{"formula": "free-standing (111) slab of monoclinic (P21/c) HfO2 with 5 cation layers", "case": "2 O per face in a 49 Å² surface unit cell, each replaced with 2 F", "xc": "r2SCAN+rVV10", "remark": "not checked against measurements", "average cation Bader charge in cation layer 1 from the surface (averaged over both surfaces) [e]": 2.68, "average cation Bader charge in cation layer 2 from the surface (averaged over both surfaces) [e]": 2.65, "average cation Bader charge in cation layer 3 from the surface (averaged over both surfaces) [e]": 2.65}
{"formula": "polar o-phase (Pca21) ZrO2 (111) film with 5 layers of metal ions and vacuum on both sides", "case": "top and bottom surfaces each losing 4 O per 46 Å² cell and gaining 2 F per O lost, polar direction c", "xc": "r2SCAN+rVV10", "remark": "not checked against measurements", "⟨q_Bader⟩ of cations in cation layer 1 (numbered from the surface that P points to) [e]": 2.74, "⟨q_Bader⟩ of cations in cation layer 2 (numbered from the surface that P points to) [e]": 2.68, "⟨q_Bader⟩ of cations in cation layer 3 (numbered from the surface that P points to) [e]": 2.68, "⟨q_Bader⟩ of cations in cation layer 4 (numbered from the surface that P points to) [e]": 2.69, "⟨q_Bader⟩ of cations in cation layer 5 (numbered from the surface that P points to) [e]": 2.76}